| formula | system | functional | remark | result |
|---|---|---|---|---|
| amorphous Si$_3$N$_4$ with surface densities of 4.3 NH$_2$ and 4.3 NH per nm² | Mo(CO)6 adsorbed on a full inhibitor layer of HCOOH (bound by HCOOH + NH2* → CHO2* + NH3; 4.3 per nm²), less one molecule per cell,, 1.16 nm² cell | r2SCAN+rVV10 | one patch of a glass that a learned potential made; the slab has a lower form | shortest distance from the molecule's O to the surface's H 2.30 Å; height of the precursor's Mo above the undisturbed layer's top heavy atom 2.1 Å; net Bader charge of the adsorbed molecule -0.02 e |
| OH-terminated amorphous SiO$_2$ (4.1 OH nm⁻²) | octylphosphonic acid adsorbed, 2.90 nm² cell | r2SCAN+rVV10 | one patch of a glass that a learned potential made; the slab has a lower form | shortest distance from the molecule's O to the surface's H 1.68 Å; shortest distance from the molecule's H to the surface's O 1.87 Å; net Bader charge of the adsorbed molecule 0.05 e |